DFT results

EtOH adsorbed on TiN(111), with a full layer of O in the places of the next N, intact molecule, surface coverage 1.08 nm^-2 | rev-vdW-DF2 (remark: an idealized termination) | shortest O(adsorbate)-Ti(surface) bond length: 2.21 Å